First-principles data

| Compound | Space group | Case | Method | Remark | Result |
|---|---|---|---|---|---|
| SmY3O6 | Ia-3 | window: 120 400 | r2SCAN | - | strongest Raman line between 120 and 400 cm⁻¹ 378 cm⁻¹; scattering efficiency of the strongest Raman line between 120 and 400 cm⁻¹ 115.4 10⁻⁹ per cm and steradian; scattering efficiency of all the Raman lines between 120 and 400 cm⁻¹, longitudinal ones aside 196.1 10⁻⁹ per cm and steradian; share of the strongest Raman line between 120 and 400 cm⁻¹ in the spectrum's area 51 %; highest vibration at Γ, without the longitudinal shift 588 cm⁻¹ |
| SnSO4 | Pnma | window: 120 400 | r2SCAN | - | strongest Raman line between 120 and 400 cm⁻¹ 260 cm⁻¹; scattering efficiency of the strongest Raman line between 120 and 400 cm⁻¹ 113.9 10⁻⁹ per cm and steradian; scattering efficiency of all the Raman lines between 120 and 400 cm⁻¹, longitudinal ones aside 201.7 10⁻⁹ per cm and steradian; share of the strongest Raman line between 120 and 400 cm⁻¹ in the spectrum's area 26 %; highest vibration at Γ, without the longitudinal shift 1247 cm⁻¹ |
| NaAuSn2Cl6 | Pa-3 | window: 120 400 | r2SCAN | - | strongest Raman line between 120 and 400 cm⁻¹ 334 cm⁻¹; scattering efficiency of the strongest Raman line between 120 and 400 cm⁻¹ 455.7 10⁻⁹ per cm and steradian; scattering efficiency of all the Raman lines between 120 and 400 cm⁻¹, longitudinal ones aside 1008.3 10⁻⁹ per cm and steradian; share of the strongest Raman line between 120 and 400 cm⁻¹ in the spectrum's area 22 %; highest vibration at Γ, without the longitudinal shift 342 cm⁻¹ |
| CsAuSi2Br6 | Pa-3 | window: 120 400 | r2SCAN | - | strongest Raman line between 120 and 400 cm⁻¹ 181 cm⁻¹; scattering efficiency of the strongest Raman line between 120 and 400 cm⁻¹ 520.4 10⁻⁹ per cm and steradian; scattering efficiency of all the Raman lines between 120 and 400 cm⁻¹, longitudinal ones aside 633.8 10⁻⁹ per cm and steradian; share of the strongest Raman line between 120 and 400 cm⁻¹ in the spectrum's area 36 %; highest vibration at Γ, without the longitudinal shift 469 cm⁻¹ |
| Cs2SiICl3 | Pnma | window: 120 400 | r2SCAN+rVV10 | with a line 73% as strong at 387 cm⁻¹ | strongest Raman line between 120 and 400 cm⁻¹ 352 cm⁻¹ |